Q: What does DFT-r2SCAN give for tetragonal LaRh2B2N [I4/mmm]?
A: The DOS within ~0.2 eV of E_F is 0.161 states/eV per atom.

Q: What does GAM give for hexagonal CaCdAsH [P63mc] (remark: doubtful)?
A: The average ε_∞ is 9.234 and the direction-averaged n(0) is 3.039.

Q: What does r²SCAN-L give for AlB3P2Bi2 [Cmm2]?
A: The cell volume per atom is 18 A^3/atom.

Q: What does DFT-PBEsol give for tetragonal MgCoGe [P4/nmm] (+1.5% biaxial strain in the (001) plane)?
A: The cell volume per atom is 15 A^3/atom.

Task: estimate the PET-MAD-S 1.6 (machine-learned potential) result for BaPdP2 [Cmcm].
Answer: min. optical phonon freq. at Γ (imag. as negative) -215.5 cm-1

Task: estimate the PET-MAD-S 1.6+D3(BJ) (machine-learned potential) result for CdGaAlSTeSe2 [P1].
Answer: formation energy per atom -0.8 eV/atom

Task: estimate the DFT-PBEsol result for tetragonal AuMg4 [I4/mmm].
Answer: DOS within ~0.2 eV of E_F 0.347 states/eV per atom

Task: estimate the PET-MAD-S 1.6 (machine-learned potential) result for tetragonal ScRhAu2 [P4/mmm] (+3% uniaxial strain along [110]) (remark: without LO-TO splitting).
Answer: highest-frequency Γ mode without LO–TO splitting 219 cm-1

Q: What does DFT-r2SCAN give for orthorhombic CaNiAu [Imma]?
A: The formation energy per atom is -0.4 eV/atom.

Q: What does GLLB-SC give for rhombohedral SrPbSe2 [R-3m]?
A: The m_e* is 0.27 mₑ.

Q: What does DFT-PBEsol give for tetragonal NdInOSe2 [P4/nmm] (at 3 GPa)?
A: The volume change is -4.483 %.

Task: estimate the PET-MAD-S 1.6 (machine-learned potential) result for CdHgS2 [R3m] (remark: without LO-TO splitting).
Answer: highest-frequency Γ mode without LO–TO splitting 292 cm-1